Calculated properties

compound  symmetry  functional  plasma frequency [eV]  rms Fermi velocity [×10⁵ m/s]  resistivity times mean free path [×10⁻¹⁶ Ω m²]  lowest plasma frequency [eV]  highest plasma frequency [eV]  resistivity times mean free path along best axis [×10⁻¹⁶ Ω m²]
Ba2P  #64  r2SCAN+rVV10  0.88  2.52  188  0.33  1.40  83.4